First-principles data

crystal	space group	theory	remark	result
Sr2Pt4Zn3Ge	P-4m2	r2SCAN meta-GGA	-	interband ε2 (0.5 eV) 76; interband ε2 (0.75 eV) 43; interband ε2 (1 eV) 29; interband ε2 (1.25 eV) 31; interband ε2 (1.5 eV) 26; interband ε2 (2 eV) 15
Mo9NiSi6	I-42m	r2SCAN meta-GGA	-	unscreened plasma energy of free electrons 2.20 eV; least unscreened plasma energy over polarisations 1.99 eV; lowest plasmon 22.74 eV; plasmonic quality −ε1/ε2 at 633 nm 0.10; sunlight absorbed by an opaque piece 38 %; daylight through a 10 nm film 19 %
MnIrGe2	Pmmn	r2SCAN with spin–orbit coupling	-	magnetic anisotropy constant 7.73 MJ/m³; magnetic anisotropy energy 2.8 meV per magnetic atom; magnetic anisotropy field 31 T; magnetic hardness parameter 4.94; bound on the energy product 79 kJ/m³; spin magnetisation 0.63 T
Sr2Pd3In	R-3m	r2SCAN meta-GGA	-	width of hyperbolic range 0.00 eV; mean interband ε2 from 800 to 2500 nm 36
La6Mg23S	Fm-3m	r2SCAN meta-GGA	-	interband ε2 (3 eV) 10; interband ε2 (5 eV) 3.4
C15H12MoN2O6	P-1	r2SCAN+rVV10 shifted to the HSE06 gap	-	refractive index at long wavelengths 2.09; electronic permittivity 4.37; refractive index at 589 nm 2.32; birefringence at long wavelengths 0.851; birefringence at 589 nm 1.365; onset of direct absorption at 1 per μm 1.92 eV
MgPa2O6	Pnnm	r2SCAN meta-GGA	-	formation energy -3.59 eV/atom
Sc3SeS2	Immm	r2SCAN meta-GGA	-	wavelength (dip in reflectance) 420 nm; reflectance (dip in reflectance) 3 %
Cs2EuP2O7	C2/c	r2SCAN meta-GGA	-	calculated least direct gap 0.79 eV
CsNaIn2I8	P-3	r2SCAN+rVV10	-	formation energy -0.98 eV/atom
Au2RuBr6	C2/c	r2SCAN+rVV10	-	nearest neighbours (Ru–Br) 2.41 Å; nearest neighbours (Au–Br) 2.44 Å
Rb5N2I4	P2/m	r2SCAN+rVV10	-	nearest neighbours (N–N) 1.17 Å; nearest neighbours (Rb–N) 2.81 Å; nearest neighbours (Rb–I) 3.68 Å
Ba2CuUS5	Cmc21	r2SCAN+rVV10	-	distance to the next valence band of its spin 0.12 eV
Cu2InSe3	Cc	r2SCAN meta-GGA	metallic, and in good metals electrons carry most of the heat	bulk over shear modulus 3.23; longitudinal sound speed 4.02 km/s; transverse sound speed 1.88 km/s; mean sound speed 2.12 km/s; Debye temperature 222 K; minimum lattice thermal conductivity 0.54 W/(m K)
Ti6O11	P-1	r2SCAN+U	-	nearest neighbours (Ti–O) 1.87 Å
Ba2Rh2Si	C2/c	r2SCAN meta-GGA	-	states at the Fermi level 0.62 per eV per atom